r2SCAN gives tetragonal Sc2TiNbGe2 (P-4m2, #115) a lowest q = 0 optical phonon frequency ν_opt (minus sign if imaginary) of 126.3 cm⁻¹.

MACE-MPA-0 (machine-learned potential) predicts that tetragonal NiAu4Ag (P4/mmm, #123) (+1.5% shear, axes [100] and [001]) has a lowest q = 0 optical phonon frequency ν_opt (minus sign if imaginary) of 41.81 cm⁻¹.

rVV10 gives orthorhombic C4N6 (Cmce, #64) (4 GPa) a lowest q = 0 optical phonon frequency ν_opt (minus sign if imaginary) of 83.93 cm⁻¹.

r2SCAN predicts that rhombohedral Pd3Co2CuIn6 (R-3, #148) has a lowest q = 0 optical phonon frequency ν_opt (minus sign if imaginary) of 46.08 cm⁻¹.

PBEsol predicts that tetragonal WMoSn (I4/mmm, #139) has a lowest q = 0 optical phonon frequency ν_opt (minus sign if imaginary) of 62.91 cm⁻¹.

PBEsol gives orthorhombic TaAlRu3 (Cmcm, #63) a lowest q = 0 optical phonon frequency ν_opt (minus sign if imaginary) of 76.65 cm⁻¹.

PBEsol gives TiMoC (P31m) a lowest q = 0 optical phonon frequency ν_opt (minus sign if imaginary) of 155.9 cm⁻¹, a phonon resistivity ρ_ph perpendicular to c at T = 300 K of 77.45 μΩ cm, a phonon-limited electrical resistivity ρ_c at 300 K of 140.0 μΩ cm, a dimensionless electron–phonon coupling λ_el-ph of 0.594 and a 300 K electron mean free path of 2.668 nm.

PBEsol predicts that rhombohedral Cs2HfBr6 (cesium hexabromohafnate) (R-3m, #166) has a lowest q = 0 optical phonon frequency ν_opt (minus sign if imaginary) of 28.99 cm⁻¹, an average high-frequency dielectric constant of 3.526, an orientationally averaged refractive index in the long-wavelength limit of 1.878 and a birefringence Δn (n_e − n_o) of 0.000.

PBEsol predicts that monoclinic GaVO4 (gallium orthovanadate) (P2/c, #13) (using the InVO4 cell parameters) has a lowest q = 0 optical phonon frequency ν_opt (minus sign if imaginary) of -76.35 cm⁻¹, an average high-frequency dielectric constant of 7.431 and an orientationally averaged refractive index in the long-wavelength limit of 2.726.

PBEsol predicts that tetragonal GaAl2PAs2 (I-4m2, #119) (ε_[001] = -1%, uniaxial) has a lowest q = 0 optical phonon frequency ν_opt (minus sign if imaginary) of 79.75 cm⁻¹, a Tr(κ_L)/3 at 300 K of 28.38 W m-1 K-1, a lattice thermal conductivity perpendicular to the c axis at 300 K of 31.74 W m-1 K-1 and a mean κ_lat of the monoisotopic crystal at T = 300 K of 28.77 W m-1 K-1.

PBEsol predicts that monoclinic GeSi3 (P2/m, #10) (under biaxial strain of -1.5% in the (010) plane) has a lowest q = 0 optical phonon frequency ν_opt (minus sign if imaginary) of 68.30 cm⁻¹.

r2SCAN predicts that TlScF6 (R-3) (at 10 GPa) has a lowest q = 0 optical phonon frequency ν_opt (minus sign if imaginary) of 39.73 cm⁻¹.